Simulation summary

antiferrodistortive SrTiO3, vanadium at the titanium position, charge 0, spin 1/2, about C1 symmetry, nucleus: Ti with 6 O at 1.87 to 2.05 Å, 3.87 Å from the atom with the most spin, mean of 2 alike | PBEsol on HSE06 geometries (remark: not checked against measurements; some of the distortion may be the host's own) | CQ(⁴⁷Ti): 3.86 MHz